First-principles data

formula, space group, case, functional, remark, result
"Cu₂O(100) surface bearing 5.6 bridging OH groups per nm², representing the native oxide of copper", -, "reaction MoF6 → MoF5* + F*, simulation cell cross-section 1.43 nm²", HSE06-D3(BJ)//r2SCAN+rVV10, not checked against measurements, reaction energy from the separated reactants to the adsorbed products -1.02 eV
freestanding (011)-oriented monoclinic HfO₂ (P21/c) thin film with a thickness of 8 cation layers, -, "pristine surface, (2×1) cell", one-shot HSE06 on r2SCAN+rVV10 orbitals and geometries, this method missed its lab check; the k-mesh can miss a band edge, ionisation potential from the bulk valence band maximum averaged over the two faces 7.10 eV
dissociation of gaseous Al(NH₃) into Al and NH₃, -, -, CCSD(T)//ωB97X-D3(BJ), not checked against measurements; a structure keeps a stray imaginary mode, BDE at 0 K 0.48 eV
H-terminated Si(100)-(2×1) (one H per dimer atom), -, "C atom (in C5H13AlO; bonded to 3 H and Al; one of 2 alike) of reacted AlMe2(OiPr) (inserted into a surface Si-Si bond), adsorbed at a surface density of 0.85 × 10¹⁴ per cm²", PBEsol ΔSCF on r2SCAN+rVV10 geometries, "its lab check passed, but had no case like this; other products may be lower", "C 1s binding energy (referenced to the vacuum level of the adsorbate-free surface, calibrated to one measured line) 287.98 eV"
amorphous Ga2O3, -, "Ga atom (bonded to 5 O at 1.85 to 2.25 Å), defect-free, quenched sample 4", LAK on r2SCAN geometries, such values missed their lab check; a learned potential made the glass, ⁷¹Ga QCC (C_Q) -18.1 MHz
Te + Re system (two neutral atoms in free space), -, "lowest-lying state found, measured from the free-atom dissociation limit", scalar-relativistic LDA, "not checked against measurements; lacks spin-orbit coupling, which matters here", pair potential V(r) at r = 1.1 Å 194.1 eV; pair potential V(r) at r = 1.2 Å 125.8 eV; pair potential V(r) at r = 1.3 Å 81.90 eV; pair potential V(r) at r = 1.4 Å 52.94 eV; pair potential V(r) at r = 1.5 Å 33.42 eV; pair potential V(r) at r = 1.6 Å 19.90 eV
"interstitial-O-containing asymmetric Σ27 GB in bcc Mo, planes (1 -4 1)/(-11 -4 5), misorientation angle 35.4°", -, "site at rank 18 of 87 in descending stability according to a machine-learned interatomic potential, solute atoms per area 0.79 nm⁻²", RPBE, not checked against measurements; the solute changed the boundary's structure, segregation energy relative to the most stable bulk Mo site (negative = bound) -2.14 eV
rutile titanium dioxide, "P4₂/mnm, #136", "titanium vacancy (V_Ti), charge 0, spin 1, about C1 symmetry, nucleus: O with 3 Ti at 1.93 to 2.05 Å, 2.65 Å from the atom with the most spin", hybrid DFT (HSE06), the state is in doubt, ¹⁷O HFC principal value A_ii (lowest in magnitude) -0.43 MHz; ¹⁷O principal hyperfine coupling constant (middle by magnitude) -0.52 MHz; ¹⁷O principal hyperfine coupling constant (largest in magnitude) -6.21 MHz; core-polarization contribution to the ¹⁷O isotropic hyperfine coupling constant 1.37 MHz
hydroxylated wurtzite ZnO(0001) (5.6 bridging OH/nm²), -, "surface O atom (bonded to 2 H and Zn; donating 2 H bonds to O; 0.6 Å above the adsorbate-free surface's top heavy atom) beside reacted SiMe3Cl (split into C3H9Si (on O) and Cl (on Zn)), adsorbed at a surface density of 0.92 × 10¹⁴ per cm²", PBEsol ΔSCF on r2SCAN+rVV10 geometries, "its lab check passed, but had no case like this; the slab has an unscreened polarization field; the slab's own field lowers the top's lines by roughly 0.2 eV against the substrate's; other products may be lower", "O 1s binding energy (referenced to the vacuum level of the adsorbate-free surface, calibrated to one measured line) 535.50 eV; ΔBE(O 1s) vs. the substrate peak 1.98 eV"
polar orthorhombic (Pca21) Hf0.5Zr0.5O2 with Ge on 6.25% of the cation sites, -, "(111) film at -2% biaxial strain, one quasi-random Hf15Zr15Ge2O64 cell, uniform polarization reversal with the polar and spacer layers swapping roles", HSE06 on r2SCAN+rVV10 geometries, -, computed energy gap (at the transition state) 5.77 eV
the gas-phase dissociative ionization e⁻ + Zr(SiH3)Cl3 → Zr(SiH3)Cl2 + Cl⁺ + 2 e⁻, -, -, r2SCAN-D4//ωB97X-D3(BJ), not checked against measurements, thermodynamic threshold (T = 0 K) 18.20 eV
gas-phase dissociation PGMEA⁻ (in loosely held pieces) → CH3OCH2CH(O)CH3 + CH3CO⁻, -, parent molecule: 1-methoxy-2-propyl acetate, ωB97M-V//ωB97X-D3(BJ), not checked against measurements; the ion is at best metastable, E_diss at 0 K 3.65 eV
an isolated pair of neutral Cl and Mn atoms, -, "lowest electronic state found, relative to the separate atoms", scalar-relativistic PBE0, not checked against measurements, pair potential V(r) at r = 1.1 Å 42.26 eV; pair potential V(r) at r = 1.2 Å 26.75 eV; pair potential V(r) at r = 1.3 Å 16.43 eV; pair potential V(r) at r = 1.4 Å 9.459 eV; pair potential V(r) at r = 1.5 Å 4.755 eV; pair potential V(r) at r = 1.6 Å 1.629 eV
clean TiN(100), -, "N atom (bonded to 2 C and Zr) of intact adsorbed Zr(NMe2)4, adsorbed at a surface density of 0.86 × 10¹⁴ per cm²", r2SCAN+rVV10, -, shortest N-C bond distance 1.44 Å; longest N–C bond length 1.45 Å; internuclear distance of the nitrogen-zirconium bond 2.12 Å; z coordinate relative to the highest non-hydrogen atom of the slab without adsorbate 4.5 Å
baddeleyite (zirconia), -, "vacancy–carbon complex (V_O–C_O), global-minimum configuration found for each charge state", DFT (r2SCAN), not checked against measurements, "Ω_rel at q = 0 6.0 Å³; slope of the defect formation energy versus biaxial strain in the (001) plane (tensile positive) for charge state 0 -44 meV/%; slope of defect formation energy vs. axial tensile strain, uniaxial stress in the [100] direction, q = 0 -44 meV/%"
InGaZnO₄ quenched into the amorphous state at 270 K ps⁻¹, -, "Ga atom (bonded to 4 O; 3.42 Å from the defect) at an O vacancy holding one H (charge +1; as H on metal; the missing O was bonded to 1 In and 3 Zn; nearest metals Zn at 1.9 Å, Zn at 1.9 Å, Zn at 2.3 Å, In at 2.4 Å and Ga at 3.6 Å)", DFT (r2SCAN), "such values missed their lab check; a learned potential made the glass; the sign means little, as η is near 1", ⁷¹Ga QCC (C_Q) 12.0 MHz; quadrupolar asymmetry parameter η_Q 1
GeSi₃, "P-4m2, #115", "antimony incorporated on the silicon sublattice (Sb_Si), ordered alloy, Wyckoff position 2g with 2 Si and 2 Ge neighbors at an average distance of 2.38 Å, most favorable growth conditions for this defect, Δμ_Sb = 0 eV, Δμ_Si = 0 eV", r2SCAN with HSE06 band edges + a hydrogenic model with r2SCAN's band mass, not checked against measurements, ΔE_f(q = 0) with the Fermi energy at the VBM 1.04 eV
Be-Sn co-doped wurtzite AlN with 8.33% Be and 8.33% Sn on the cation sites, -, "zero stress, one Al₄₀Be₄Sn₄N₄₈ special quasirandom structure (SQS)", DFT-PBEsol, the same calculation in r2SCAN+rVV10 missed its lab check, electromechanical coupling coefficient k_t² 8.0 %
"Mg:ZrO₂ in the antipolar Pbca phase, 3.12 cation% Mg, with compensating V_O on 1.56% of O sites", -, "film constrained in plane to the (111) net of the polar phase, biaxially strained by +2%, own lowest-energy orientation, alloy modeled by one Zr₃₁MgO₆₃ SQS", r2SCAN+rVV10, -, mean Bader net atomic charge on magnesium 1.77 e; mean Bader net atomic charge on zirconium 2.69 e; mean Bader net atomic charge on oxygen -1.35 e
bare W(110) substrate, -, "ordered monolayer of the carboxylic acid C19H38O2 (R-COOH → RCOO* + ½ H2, R = octadecyl), 4.04 molecules/nm², 2 per cell", rev-vdW-DF2, -, number of gauche defects in the tails 0 per cell; avg. no. of bonds to substrate 2 per molecule; mean molecule–substrate oxygen–tungsten bond distance 2.10 Å
pristine Co(0001) surface, -, "reaction H2 → H* + H* (dissociative adsorption), periodic surface cell, 0.84 nm²", r2SCAN+rVV10, -, "ZPE contribution to the surface reaction barrier E_a, referenced to the adsorbed reactant -0.09 eV; zero-point vibrational energy (ZPVE) correction to the TS energy, relative to the separated reactants -0.01 eV; ZPE contribution to the adsorption energy of the precursor state before reaction 0.09 eV; change in zero-point energy from the separated reactants to the product 0.10 eV"
clean ruthenium (0001) surface, -, "reaction [C6H5N]H* + Ru(EtCp)(NC4H4) → [C6H5N]Ru(NC4H4)* + EtCpH (Ru(EtCp)(NC4H4) = (ethylcyclopentadienyl)(pyrrolyl)ruthenium) at a full inhibitor layer of aniline (bound by aniline → C6H6N* + ½ H2; 1.9 per nm²), simulation cell cross-section 1.57 nm²", optB88-vdW//r2SCAN+rVV10, not checked against measurements; other bonds change too, "reaction energy from the separated reactants to the adsorbed products -0.41 eV; reaction energy including product desorption, relative to the separated reactants -0.14 eV"
4H-carborundum, -, "Er-on-C substitution, 4H structure, erbium shifted off the quasicubic carbon site to an interstitial-like position next to the vacancy, 1×10²⁰ defects per cm³ in the +3 charge state, ignoring scattering by free carriers", r2SCAN + T-matrix and Boltzmann transport, this method missed its lab check on dopants that give free carriers; the defect's scattering is probably a little low, "κ_L (⊥ c, 300 K) 93.1 W/(m K); phonon thermal conductivity parallel to the c-axis at T = 300 K 92.7 W/(m K)"
Al(CH₃)₂ClF* + RhF₅* → Rh(CH₃)F₅* + Al(CH₃)ClF* on RhAl(110) (Al/Rh termination), -, -, harmonic transition-state theory on RPBE//rev-vdW-DF2, "only an estimate, as no saddle converged; further bonds break past the saddle", "log10 of the forward rate coefficient in s⁻¹ per surface site at 200 °C, for unit coverages of the reactants 0.4; log10 of the forward rate coefficient in s⁻¹ per surface site at 300 °C, for unit coverages of the reactants 2.4; log10 of the forward rate coefficient in s⁻¹ per surface site at 400 °C, for unit coverages of the reactants 3.8; 300 °C reverse rate constant per site at unit coverages, log10(k/s⁻¹) 9.6"
clean (111) surface of palladium, -, "etch step CH3Cl(g) → CH3 (on 1 Pd) + Cl (on 3 Pd) (CH3Cl breaking its C-Cl bond), 1.05 nm^2 surface supercell", r2SCAN+rVV10, not checked against measurements; r2SCAN+rVV10's magnetism here may be an artefact, "intrinsic activation energy (relative to the adsorbed reactant) 0.80 eV; ΔE_TS (relative to the separated reactants) 0.13 eV; transition-state energy relative to the final state, E_TS − E_FS 1.72 eV; maximum energy climb along the reaction path, from any state to a later one 0.80 eV"
"In-Ga-Zn oxide (amorphous, 1:1:4 metal atomic ratio)", -, "O atom (bonded to 1 Ga and 3 Zn; 2.97 Å from the defect) at an O vacancy holding two H (charge +2; as one H on metal and a hydroxyl; the missing O was bonded to 4 Zn; nearest metals Zn at 2.0 Å, Zn at 2.3 Å, Zn at 2.3 Å, Zn at 2.3 Å and Zn at 3.5 Å)", DFT (r2SCAN), "such values missed their lab check; a learned potential made the glass; the sign means little, as η is near 1", oxygen-17 quadrupolar coupling C_Q 2.46 MHz; quadrupolar asymmetry parameter η_Q 0.95
Sb in place of one Ni atom 0.5 Å below the Ni/Si-terminated NiSi(111) surface, -, axes b < a < c, rev-vdW-DF2, "this method missed its lab check on pure metals; a host atom moved far off its site; metastable, as the impurity lies lower away from the site; reference state: metastable, as a structure with a displaced host atom lies over 1 eV lower", energy of the impurity at this site relative to the same kind of site 4.0 Å deep (negative means more stable here) -3.39 eV
wz-Al₀.₆₇Sc₀.₃₃N alloyed with P at an anion fraction of 4.17%, -, "zero external stress, random alloy modelled by one Al₃₂Sc₁₆P₂N₄₆ SQS, no domain walls", DFT-PBEsol, not checked against measurements, "piezoelectric coefficient e33 2.23 C/m2; piezoelectric coefficient e31 -0.65 C/m2; piezoelectric coefficient e15 -0.26 C/m2; e31,f piezoelectric coefficient of a substrate-clamped film -1.90 C/m2"
rutile TiO2 with 2 Al for Ti and 1 O vacancy in 16 formula units, -, "lowest arrangement found, (101) film strained 50% of the way to the lattice of SnO2, space group P1, the ideal rutile cell's axes, single domain at 0 K and fixed strain", DFT-PBEsol, "the same calculation in r2SCAN+rVV10 missed its lab check; the rutile cell can't hold a distortion that may lower it; for one orientation of the dopants; the cell is polar, so this may be a frozen ferroelectric's response; undoped rutile TiO2 comes out much too soft", average static dielectric constant 103; static relative permittivity along the film normal 122; zero-frequency relative permittivity along a 91.3; b-axis static dielectric constant 96.1; static permittivity parallel to the c axis 120
gas-phase metathesis of SiH₃N(CH₃)₂ with Zn(C₂H₅)₂ yielding SiH₂(CH₂CH₃)(N(CH₃)₂) and ZnH(C₂H₅), -, -, transition-state theory with Eckart tunneling on ωB97M-V//ωB97X-D3(BJ), not checked against measurements, log10(k_∞/cm³ molecule⁻¹ s⁻¹) at 100 °C -28.8; log10(k_∞/cm³ molecule⁻¹ s⁻¹) at 200 °C -26.2; log10(k_∞/cm³ molecule⁻¹ s⁻¹) at 300 °C -24.4; log10(k_∞/cm³ molecule⁻¹ s⁻¹) at 400 °C -23.2
CHF₃/a-SiO₂ with 4.1 surface Si-CH₃ groups per nm², -, molecularly adsorbed at 0.69 per nm², RPBE-D3//r2SCAN+rVV10, "not checked against measurements; one small patch, and a learned potential made the glass", "electronic adsorption energy ΔE_ads, exothermic negative -0.35 eV"
gaseous InMe2Cl, -, name: chlorodimethylindium, CCSD(T)//ωB97X-D3(BJ), not checked against measurements, first vertical ionization energy 9.82 eV; IP_ad 9.00 eV; adiabatic electron affinity 0.85 eV; anion VDE 1.74 eV